DFT results

AM05 gives Sr2MgSb2 (Cmc21, no. 36) a K0 of 33 GPa.
PBEsol+D3(BJ) gives ordered GaTe0.25S0.75 (P3m1, no. 156) a K0 of 39 GPa.
GGA-PBEsol predicts that ScZrNi4Ga2 (P-6m2, no. 187) has a K0 of 151 GPa.
GGA-PBEsol predicts that KAgCdS2 (P2/c, no. 13) has a K0 of 21 GPa.
GGA-PBEsol predicts that Hf3SeS2 (Cmcm, no. 63) has a K0 of 153 GPa.
MACE-MPA-0 (machine-learned potential) predicts that Ba2AuAl2 (R-3m, no. 166) has a K0 of 19 GPa.
GGA-PBEsol gives AgGa5Te8 (P-42m, no. 111) a K0 of 33 GPa.
EAM (force field) predicts that TiAlMoNi (Cmm2, no. 35) (remark: doubtful: the cell is unstable against strain in DFT) has a K0 of 116 GPa.
GGA-PBEsol predicts that K2LiIrCl6 (I4/m, no. 87) has a K0 of 27 GPa.
GGA-PBEsol gives Ag4CuAu3Sb4 (I-42m, no. 121) a K0 of 94 GPa.
PET-MAD-S 1.6+D3(BJ) (machine-learned potential) predicts that Cu2TeI6 (R-3, no. 148) has a K0 of 17 GPa.
HSE predicts that MgLu3O (Pm-3m) has a K0 of 76 GPa.
GGA-PBEsol predicts that Y4C2SbAs (P-6m2) has a K0 of 95 GPa.
GGA-PBEsol gives Ba2AgP (R-3m, no. 166) a K0 of 24 GPa.
HSE12s predicts that Y3RhAl3Sn2 (P-62m, no. 189) has a K0 of 87 GPa.
PET-OMAD-S (machine-learned potential) gives CaH2 (Fm-3m) a K0 of 46 GPa.